Computed values

formula; symmetry; case; functional; remark; result; observed
ordered Hf0.5Zr0.5O2; P-1; rhenium substitutional on zirconium (Re_Zr), ordered phase of the alloy; DD-RSH-CAM; "spin-orbit coupling matters here, and is left out; less sure for a partly filled d or f shell; a charge may not be stable"; "transition level above valence band (0/-1) 5.52 eV; transition level below conduction band (0/-1) 1.01 eV; transition level above valence band (-1/-2) 5.67 eV; transition level below conduction band (-1/-2) 0.85 eV"; -
baddeleyite (zirconium(IV) oxide); -; hydrogen at an interstitial site paired with a lanthanum substitutional on zirconium (H_i–La_Zr), minimum-energy configuration at every charge state; r2SCAN meta-GGA; not checked against measurements; "transition level above valence band (0/-2) 3.31 eV; pressure coefficient of the transition level's height above the valence band (0/-2) -2 meV/GPa; pressure coefficient of the transition level's depth below the conduction band (0/-2) 3 meV/GPa"; -
diamond cubic Si; Fd-3m; Se on Si's site next to Se on Si's site, in its lowest form at each charge; r2SCAN meta-GGA; -; "transition level above valence band (+2/+1) 0.40 eV; pressure coefficient of the transition level's height above the valence band (+2/+1) -9 meV/GPa; pressure coefficient of the transition level's depth below the conduction band (+2/+1) -9 meV/GPa"; -
4H-carborundum; -; magnesium substitutional on silicon paired with antisite carbon on the silicon sublattice (Mg_Si–C_Si), Si(k) and Si(k) sites, total magnetization 1 μ_B (q = -1) and 0 μ_B (q = -2); HISS; this method missed its lab check; "transition level above valence band (-1/-2) 1.86 eV; transition level below conduction band (-1/-2) 1.82 eV"; -
wurtzite ZnO; P63mc; Ag on Zn's site, in its lowest form at each charge; HSEsol; not checked against measurements; "transition level above valence band (0/-1) 1.14 eV; pressure coefficient of the transition level's height above the valence band (0/-1) 1 meV/GPa; pressure coefficient of the transition level's depth below the conduction band (0/-1) 13 meV/GPa"; ZnO (P63mc): defect level above the valence band = 200 meV, or 0.2 eV (for Ag, acceptor, on Zn site)